Calculated properties

* HfNbCSn (P6<sub>3</sub>mc, hexagonal): HSE06 hybrid DFT computed E<sub>gap</sub> 0.0 eV
* CaGe<sub>2</sub>O<sub>5</sub> (P-1, triclinic): HSE06 hybrid DFT computed E<sub>gap</sub> 4.6 eV
* Ca1 N1 O2 Ta1 (P4mm, #99): HSE06 hybrid DFT (remark: doubtful: two programs disagree under PBEsol) computed E<sub>gap</sub> 3.4 eV; vs experimental value: Ca1 N1 O2 Ta1 (Pnma): optical gap = 2.4 eV (powder, diffuse reflectance onset)
* Hf<sub>2</sub>InC MAX phase, at p = 16 GPa: WC computed E<sub>gap</sub> 0.0 eV; vs experimental value: Hf2InC (211 MAX phase, P63/mmc) at ambient pressure: band gap = 0 eV (a metal, no gap)